DFT results

- PtSi on Si(001), with segregated Bi: DFT (r2SCAN) interfacial energy γ 0.88 J m-2
- Cmce FeSi2(010) on Cmcm BaCu4S3(010): r2SCAN+rVV10 ideal work of separation (W_sep) 1.46 J m-2, minimum distance across the interface d_min 2.35 Å, interface dipole potential 2.04 eV
- Si→As substitution at the CoSi2(001)/Si(001) interface (0.5 ML Co model), 1.69·10¹⁴ at./cm²: hybrid DFT (HSE06) (remark: a nearly equal site gives another shift; the contact is strongly strained; an idealized interface; the same calculation in r2SCAN failed its lab check) substitutional impurity energy in the bulk of the silicon, referenced to the principal interfacial site 0.78 eV, energy at the substitutional site in the third Si atomic layer relative to the main interface site 0.16 eV, relative energy (Si site in the 2nd Si atomic layer vs. main interface site) 0.03 eV, E(Si site, 1st atomic layer of Si) − E(main interface site) 0.00 eV, energy for Si-site substitution in the CoSi2 interior with respect to the main interfacial site 0.78 eV
- TaYO4/SiGe3 heterojunction: dielectric-dependent PBE0 (remark: a learned potential made the glass; this method failed its lab check) calculated Eg (insulator) 5.930 eV
- crystalline Ta3ZrN4/HfO2 interface, with 4.5 O/nm² at the interface: r2SCAN with HSE06 band edges (remark: a learned potential made the glass; doubtful) Schottky barrier height for holes 3.498 eV
- PtSb(10-11)/HfSe3(001) stack: r2SCAN+rVV10 minimum distance across the interface d_min 2.47 Å, interface dipole potential -0.20 eV
- Ga2AsP(112) [zincblende (110)]/BP(110) stack: r2SCAN+rVV10 ideal work of separation (W_sep) 1.46 J m-2, minimum distance across the interface d_min 2.04 Å, interface dipole potential -0.73 eV
- Nb(110) on polar orthorhombic hafnia-structured HfO2(100): r2SCAN+rVV10 with HSE06 band edges Schottky barrier height for electrons 1.73 eV